polar orthorhombic (Pca21) HfO2, clamped to the polar phase's (101) plane at +3% biaxial strain, in its own lowest orientation by HSE06 on r2SCAN+rVV10 geometries (remark: not checked against measurements) => ΔE_HOMO relative to the polar Pca2_1 film, aligned at the anions 0.00 eV, conduction-band offset relative to the polar Pca21 film (anion-aligned) 0.00 eV
Pca2₁ HfO2 with an uncompensated oxygen-vacancy concentration of 1.56% of the O sublattice, epitaxially constrained to the polar phase's 0% biaxially strained (001) plane, in its own most stable orientation, Hf32O63 cell by HSE06 on r2SCAN+rVV10 geometries (remark: not checked against measurements) => ΔE_HOMO relative to the polar Pca2_1 film, aligned at the anions 0.00 eV, conduction-band offset relative to the polar Pca21 film (anion-aligned) 0.00 eV